Calculated properties

compound; case; theory; remark; activation energy E_a (reference: reactants adsorbed separately) [eV]
the reaction cyclo[CCH2CH2CHCHCH2CH2CH]* + O* → cyclo[CCH2CH2CCHCH2CH2CH]* + OH* on Ir(211); -; r2SCAN+rVV10//rev-vdW-DF2; the same calculation in rev-vdW-DF2 missed its lab check; 1.86
MoHOF3* + H* → MoOF3* + H2* on Mo(110); -; rev-vdW-DF2; "this method missed its lab check; only an estimate, as no saddle converged"; 0.86
hydrogenation of the surface acac ligand to Hacac* by HCOOH*, leaving HCOO*, on Ru(10-15); Hacac: acetylacetone (enol), acac: acetylacetonate; optB88-vdW//rev-vdW-DF2; "the same calculation in rev-vdW-DF2 missed its lab check; the barrier may be too low, as DFT didn't follow the whole path"; 0.31
Rh(CH2CHCH2)(CO)2* + O* → Rh(CH2CHCH2)(CO)* + CO2* on Rh(111); -; RPBE//rev-vdW-DF2; "the path may rise further; only an estimate, as no saddle converged"; 1.77
the reaction NiCl2* + SiCl3* → NiCl* + SiCl4* on Si-terminated NiSi2(111); -; RPBE//rev-vdW-DF2; "a lower minimum lies just before the saddle; only an estimate, as no saddle converged; further bonds break past the saddle"; 0.82